DFT results

formula  symmetry  case  method  remark  result
hexagonal gallium telluride  -  at a pressure of 6 GPa  rev-vdW-DF2  -  D(E) averaged from about 0.2 eV below to about 0.2 eV above E_F 0.041 states/eV per atom
orthorhombic ScB3N4  Amm2, No. 38  -  DD-RSH-CAM  -  computed band-gap energy 3.92 eV
monoclinic C28H22O2S4  P21/c, No. 14  at a pressure of 1 GPa  LDA  -  electron effective mass m* 2.25 m₀
monoclinic P4Se2S3  C2/c, No. 15  -  rev-vdW-DF2  doubtful  hole effective mass (harmonic mean over directions) 0.684 m₀